According to LDA, BaPbHfZrO$_6$ in Cm (remark: doubtful: the cell and its end members may not have kept one structure) has an excess enthalpy over a mechanical mixture of Imm2 BaPbHf$_2$O$_6$ and Imm2 BaPbZr$_2$O$_6$ of 0.535 meV per atom.